Calculations on R3m NiS (10-11) on P-31m Ta<sub>2</sub>N (11-2-1) with r2SCAN+rVV10 yield a work per unit area to separate the interface into two free surfaces of 3.14 J/m^2, a closest atomic contact across the interface of 2.39 Å and a contact potential V<sub>c</sub> of 1.32 eV.

Calculations on Ru<sub>2</sub>Si on top of AlGaSb<sub>2</sub> (001) with DFT (r2SCAN) yield a specific interface energy γ<sub>i</sub> of 0.999 J/m^2.

Calculations on Ta (110) deposited on Hf-ended orthorhombic perovskite-type SrHfO<sub>3</sub> (010) with r2SCAN+rVV10 (remark: this method failed a lab check: a work of adhesion's change between two substrates) yield a reversible work per unit area to separate the interface into two free surfaces of 1.93 J/m^2, a work of adhesion (capped at twice the metal surface energy) of 1.93 J/m^2 and a wetting angle of 109 °.

Calculations on Fm-3m Co<sub>2</sub>MnGe (110) on Pnma Bi<sub>2</sub>S<sub>3</sub> (100) with r2SCAN+rVV10 (remark: this method failed a lab check: work of separation) yield a work per unit area to separate the interface into two free surfaces of 1.82 J/m^2.

With HSE06 + spin-orbit coupling, we obtain for an In<sub>x</sub>Al<sub>1−x</sub>N (x = 0.25)/GaN heterostructure, strained to GaN (10−10) (remark: this method failed a lab check: barrier for holes) a valence band lineup (In<sub>0.25</sub>Al<sub>0.75</sub>N measured from GaN) of -0.286 eV.

With HSE06 + spin-orbit coupling, we obtain for InAs0.3125P0.6875/In0.25Al0.75As on InP(001) a conduction band lineup (In<sub>0.25</sub>Al<sub>0.75</sub>As measured from InAs<sub>0.3125</sub>P<sub>0.6875</sub>) of 0.651 eV, a valence band lineup (InAs<sub>0.3125</sub>P<sub>0.6875</sub> measured from In<sub>0.25</sub>Al<sub>0.75</sub>As) of 0.0818 eV, a computed bandgap of InAs<sub>0.3125</sub>P<sub>0.6875</sub> of 1.02 eV and a computed bandgap of In<sub>0.25</sub>Al<sub>0.75</sub>As of 1.75 eV.

With r2SCAN+rVV10, we obtain for Fm-3m HfC(100) on F-43m ZnS(100) a closest atomic contact across the interface of 1.99 Å and an interfacial dipole of -0.635 eV.

With r2SCAN+rVV10, we obtain for VN (100)/ML GeS a W<sub>ad</sub> (unrelaxed) of 0.883 J/m^2, a height of the monolayer above the substrate surface of 2.61 Å, a work function Φ of the contact of 3.77 eV and a ΔE<sub>vac</sub> on adding the sheet of -0.0656 eV.